Simulation summary

| Compound | Symmetry | System | Method | Remark | Result |
|---|---|---|---|---|---|
| NiNb2S6 (nickel niobium sulfide) | C2/m | freestanding sheet, 2 layers thick | rVV10 | - | work function 5.80 eV |
| Ti3Pd7 intermetallic | C2/m | (100) facet, film thickness 20.6 Å | r²SCAN+SOC | - | work function 3.56 eV |
| Mn3Ga | - | (10-10) film, about 9 Å thick | HSE06 hybrid DFT | not the ground state | highest spin moment of any atom 3.945 Bohr magnetons |
| Pb2CdSTe2 | P-3m1 | (11-20) surface, 6.5 Å film | HSEsol | - | valence band maximum below the vacuum level 4.95 eV |
| Cd5S2Se3 | C2 | S_{Se}^{0} (site 2 of 2), vs. pure elements, 40 atoms/cell | DFT-LDA | doubtful: it includes the strain energy of another functional's geometry | formation energy -0.12 eV |
| In4P3Sb | R3m | P_{Sb}^{0}, vs. pure elements, 32 atoms/cell | DFT (PBEsol) | - | formation energy -0.51 eV |
| (010)-oriented B5PAs2Sb2 surface | Imm2 | film thickness 5.2 Å | DFT (PBEsol) | - | surface energy 1.46 J m-2 |
| (001)-oriented RhInO3 perovskite surface | - | film thickness 5.3 Å | HSE03 | - | conduction band minimum below the vacuum level 4.49 eV |
| AuSi15C16 | Cm | - | r2SCAN meta-GGA | - | calculated max. energy gap near EF 1.573 eV; calculated ε(lowest unoccupied) − ε(highest occupied) 0.264 eV |
| YZr2Pd9 intermetallic | P4/mmm | Va_{Pd}^{0} (site 2 of 4), supercell of 24 atoms | r2SCAN meta-GGA | - | average outward movement of the atoms coordinating the defect site -0.025 Å; maximum host-atom displacement 0.038 Å |
| Hf9Se2S16 | C2/m | two dopants in close proximity | SCAN+rVV10 | - | calculated max. energy gap near EF 1.289 eV; calculated ε(lowest unoccupied) − ε(highest occupied) 1.289 eV |
| (110)-oriented Pb3Se2Te surface | P2/m | film thickness 11.4 Å | DFT-LDA | - | calculated energy gap 0.46 eV |
| RuPtNi2Al2 intermetallic | - | slab cut parallel to the (110) plane, thickness ~8 Å, Cu replacing the outermost Al atoms | r2SCAN meta-GGA | doubtful: the cell isn't fully relaxed | net magnetic moment μ 0.26 μB/atom |
| NbV2Ga2 intermetallic | P4/mbm | Ti_{V}, 1-in-12 replacement | DFT (PBEsol) | - | length of lattice vector a 6.766 Å; lattice parameter c 3.216 Å; average distance from the dopant site to its 6 nearest neighbors 2.604 Å; lattice volume change on a per-atom basis 0.718 % |
| SnGe4Si | P3m1 | As_{Ge} (next to 1 Si and 3 Sn), 1-in-16 replacement | DFT (PBEsol) | doubtful | substitutional energy 0.02 eV |
| LaTaO4 (lanthanum tantalum oxide) | Cmc2_1 | Pd_{Ta}, 25% Pd doping | Hartree-Fock | doubtful | total spin moment per cell 1 Bohr magnetons |
| NbRuPt2 intermetallic | P4/mmm | - | PBEsol+SOC | - | mean density of states in a window of roughly ±0.4 eV centred on EF 0.590 states/eV per atom |
| Ba3Sr intermetallic | P-6m2 | - | DFT (PBEsol) | - | mean density of states in a window of roughly ±0.2 eV centred on EF 1.490 states/eV per atom; ⟨vF⟩ 1.980 10⁵ m/s |
| Ti3CN2 | Cmcm | (001) surface, 8.5 Å film | HISS | - | work function 2.93 eV |
| Y6BiSe5 (yttrium bismuth selenide) | C2/m | - | DFT-LDA | - | mean density of states in a window of roughly ±0.4 eV centred on EF 0.469 states/eV per atom |
| ZrTa2C3 (zirconium tantalum carbide) | C2/c | - | PET-OMat-S (machine-learned potential) | - | mean atomic volume 11.7 Å3/atom |
| L12 TaRh3 | Pm-3m | Sn substituting for Rh, 1 in 24 | DFT (PBEsol) | - | substitutional energy 0.47 eV |
| Hf3Ir2RhAl3 intermetallic | P-62m | - | HSE06 hybrid DFT | doubtful: it includes the strain energy of another functional's geometry | ΔHf -1.06 eV per atom |
| Na5InO4 (sodium indium oxide) | Pmmn | (100) facet, film thickness 11.0 Å | r²SCAN+rVV10 | - | conduction band minimum below the vacuum level 2.29 eV |
| Ti3Mo2Zn intermetallic | - | slab cut parallel to the (101) plane, approx. thickness: 9 Å, orientation: {310} (parent cubic basis), substitution: Zr for outermost Ti | vdW-DF-cx | - | work function 2.84 eV |
| Sc3Sn5 | P-62m | - | r2SCAN meta-GGA | - | mean density of states in a window of roughly ±0.4 eV centred on EF 0.706 states/eV per atom |
| ZrHf4S4Se6 | Cm | freestanding sheet, 2 layers thick | DFT-LDA | - | valence band maximum below the vacuum level 5.94 eV |
| CuAl2-type Sn2Fe | - | Nb_{Fe}, 1-in-8 replacement | r2SCAN meta-GGA | not the ground state | mean density of states in a window of roughly ±0.4 eV centred on EF 0.535 states/eV per atom; spin polarization around the Fermi energy -22.02 %; total spin moment per cell 14.9 Bohr magnetons; highest spin moment of any atom 2.612 Bohr magnetons |
| (100)-oriented LiSbS surface | P2_1/m | film thickness 8.8 Å | HSEsol | - | calculated energy gap 1.05 eV |
| Ni4La2GeP3 | P4mm | - | HSE06 hybrid DFT | - | mean density of states in a window of roughly ±0.4 eV centred on EF 0.324 states/eV per atom |
| RuPd7 intermetallic | Fm-3m | Mn_{Ru}, 1-in-4 replacement | HSE06 hybrid DFT | doubtful: the cells may be in different spin or electronic states, so their differences needn't come from the stated change | substitutional energy -6.41 eV |
| Ir3Rh intermetallic | Pm-3m | (111) facet, film thickness 17.6 Å | MS1 | doubtful | mean density of states in a window of roughly ±0.2 eV centred on EF 1.037 states/eV per atom |